At the r2SCAN+rVV10 with HSE06 band edges level, a fcc Au(111) contact to cubic Rb₂TeCl₆(111), fit 2 (remark: this method failed a lab check: a barrier's change between two metals on one substrate) shows a barrier height ΦBn of 1.16 eV and a barrier height ΦBp of 1.92 eV.

According to r2SCAN+rVV10 with HSE06 band edges, Pd(001) on CaF2(111) (fluorite structure) has a barrier height ΦBn of 4.37 eV.

According to r2SCAN+rVV10, the antiperovskite Ti₃AlC(100)/orthorhombic CoB(110) interface has a work of separation of 4.76 J m⁻², a shortest distance across the interface of 1.57 Å and a CPD of -0.892 eV.

According to r2SCAN, amorphous Al0.9Ba0.1O1.45 on GaN (remark: a learned potential made the glass) has an insulator mass density ρ of 3.07 g/cm^3 and an ion-clamped dielectric constant of the insulator of 2.59.

According to r2SCAN+rVV10, the fcc Cu(110)/rhombohedral Ge₄As₂Te₇(0001) interface has a shortest distance across the interface of 2.56 Å and an interfacial dipole of 0.184 eV.

According to r2SCAN+rVV10 with HSE06 band edges, a cubic Y₃Al₅O₁₂(110)/tetragonal Bi₂O₂Te(103) heterostructure has a ΔEv (Y₃Al₅O₁₂ relative to Bi₂O₂Te) of -2.82 eV and a ΔEc (Y₃Al₅O₁₂ relative to Bi₂O₂Te) of 3.22 eV.

According to r2SCAN with HSE06 band edges, HfSi on BAs(110) (remark: this method failed a lab check: a barrier's change between two contacts on one III–V crystal; this method failed a lab check: a barrier's change between two nitrides or other such compounds on Si or Ge) has a barrier height ΦBn of 1.45 eV and a barrier height ΦBp of 0.309 eV.

According to r2SCAN+rVV10, Bi₃CuTi₂Zr₃ (P6₃/mcm) has a bulk modulus B of 112 GPa.

According to r2SCAN+rVV10 with HSE06 band edges, a rhombohedral Ba₃As₂O₈(0001)/α-SnWO₄(010) heterostructure has a ΔEv (Ba₃As₂O₈ relative to SnWO₄) of -1.39 eV and a ΔEc (Ba₃As₂O₈ relative to SnWO₄) of 3.10 eV.

According to a dielectric-dependent hybrid+SOC, the AgNbO3/BiSc0.75Al0.25O3 heterojunction, (001) orientation, at the in-plane lattice constant of AgNbO3 has a ΔEv (AgNbO3 relative to BiSc0.75Al0.25O3) of -0.0449 eV, a computed energy gap of AgNbO₃ of 2.26 eV and a computed energy gap of BiSc0.75Al0.25O3 of 3.36 eV.

According to r2SCAN+rVV10, the orthorhombic Ca₂Ga₂O₅(010)/cubic Cu₃VS₄(110) interface has a work of separation of 1.14 J m⁻², a shortest distance across the interface of 1.89 Å and an interfacial dipole of 0.270 eV.

At the r2SCAN with HSE06 band edges level, Ru3Pt on amorphous Al2O3 (remark: a learned potential made the glass; doubtful) shows a barrier height ΦBp of 3.49 eV.

According to HSE06+SOC, Ge/Si₁₋ₓGeₓ (x = 0.75) (substrate: Ge(001)) has a ΔEv (Ge relative to Si₀.₂₅Ge₀.₇₅) of 0.150 eV, a computed energy gap of Ge of 0.716 eV and a computed energy gap of Si₀.₂₅Ge₀.₇₅ of 0.788 eV.

At the r2SCAN+rVV10 level, the trigonal Ta₂C(0001)/trigonal La₂O₃(0001) interface (remark: this method failed a lab check: work of separation) shows a work of separation of 1.88 J m⁻².

According to r2SCAN+rVV10 with HSE06 band edges, a TiSi₂(010) (Fddd) contact to α-SnWO₄(010) (remark: this method failed a lab check: a barrier's change between two metals on one substrate) has a barrier height ΦBn of 0.110 eV and a barrier height ΦBp of 1.67 eV.

At the r2SCAN+rVV10 with HSE06 band edges level, Ni(001)/ZrO₂(001) (baddeleyite structure) shows a barrier height ΦBn of 1.44 eV. When Ni on ZrO2 is measured, the Schottky barrier for electrons is 3.2 eV (ALD film on (100) Si, internal photoemission).

According to r2SCAN+rVV10, Fm-3m NbN(100) on P63/mmc WS2(0001) has a shortest distance across the interface of 2.80 Å and an interfacial dipole of -1.06 eV.

According to r2SCAN+rVV10, P63/mmc Nb4AlC3(0001) on R-3m CuInO2(11-20) (remark: this method failed a lab check: work of separation) has a work of separation of 2.92 J m⁻².

At the r2SCAN+rVV10 level, the bcc Na(110)/hexagonal Ho(101̄0) interface, fit 3 shows a work of separation of 0.934 J m⁻², a shortest distance across the interface of 3.43 Å and a CPD of -0.567 eV.

According to r2SCAN+rVV10 with HSE06 band edges, a tetragonal TaP(101) contact to perovskite YScO₃(001) (remark: this method failed a lab check: a barrier's change between two metals on one substrate) has a barrier height ΦBn of 2.77 eV and a barrier height ΦBp of 3.53 eV.

At the r2SCAN+rVV10 level, the bcc Na(110)/cubic ScAl₃(100) interface shows a work of separation of 1.05 J m⁻², a shortest distance across the interface of 2.98 Å and a CPD of -1.49 eV.

According to r2SCAN+rVV10, the tetragonal SnO₂(110)/monoclinic TiS₃(001) interface, fit 2 has a work of separation of 0.353 J m⁻², a shortest distance across the interface of 3.05 Å and an interfacial dipole of 0.450 eV.

According to r2SCAN+rVV10, the tetragonal AlInP₂(100) [zincblende (110)]/cubic CdS(110) interface has a work of separation of 1.70 J m⁻², a shortest distance across the interface of 2.32 Å and an interfacial dipole of 0.177 eV.

At the r2SCAN+rVV10 with HSE06 band edges level, a tetragonal CoSn₂(100) contact to hexagonal AlN(0001)A (remark: this method failed a lab check: a barrier's change between two metals on one substrate) shows a barrier height ΦBn of 2.48 eV and a barrier height ΦBp of 3.16 eV.